BeZnS2(010) (Pmn21), 21.7 Å film / HSE06 / E_vac − E_CBM 2.73 eV